Simulation summary

When AlCoMn₂ (P4mm, tetragonal) is calculated with BEEF-vdW, the DOS within ~0.2 eV of E_F is 0.813 states/eV per atom, the average Fermi velocity is 2.143 10⁵ m/s, the spin polarisation near the Fermi level is 28.19 % and the largest on-site spin moment is 2.950 μB.